First-principles data

## amorphous Al2O3 with 7.2 OH/nm², bis(acetylacetonato)dioxomolybdenum adsorbed on a full inhibitor layer of aniline (bound by aniline + OH* → C6H6N* + H2O; 4.5 per nm²), 1.11 nm² cell
r2SCAN+rVV10 results
remark: crowded by its periodic images; one patch of a glass that a learned potential made; the slab has a lower form
shortest oxygen–hydrogen distance, from the molecule to an inhibitor: 2.43 Å
precursor Mo height above the top non-hydrogen atom of the undisturbed layer: 2.6 Å
net charge of the adsorbed molecule by Bader charge analysis: -0.03 e

## TiN (100), bare, Mo(CO)6 adsorbed on a full inhibitor layer of butylphosphonic acid (bound by BuPO3H2 → PC4H10O3* + ½ H2; 5.6 per nm²), 1.78 nm² cell
r2SCAN+rVV10 results
shortest oxygen–hydrogen distance, from the molecule to an inhibitor: 2.53 Å
precursor Mo height above the top non-hydrogen atom of the undisturbed layer: 3.9 Å
net charge of the adsorbed molecule by Bader charge analysis: -0.02 e